r²SCAN+rVV10//rev-vdW-DF2 run on the reaction NHN* → N2* + H* on Mo(321) (remark: not checked against measurements) finished: ΔE_rxn (species adsorbed separately) = -1.06 eV
r²SCAN+rVV10 run on a-SiO₂ slab with 4.1 surface OH per nm², reaction [C2F3O2]* + Ru(tmm)(CO)3 → [C2F3O2]Ru(tmm)(CO)2* + CO (Ru(tmm)(CO)3 = tricarbonyl(trimethylenemethane)ruthenium) at a full inhibitor layer of CF3COOH (bound by CF3COOH + OH* → C2O2F3* + H2O; 3.4 per nm²), 1.45 nm² periodic slab model (remark: not checked against measurements; one patch of a glass that a learned potential made; the slab has a lower form) finished: ΔE_rxn (separated reactants → adsorbed products) = 0.86 eV, overall reaction energy, separated reactants to separated products = 1.17 eV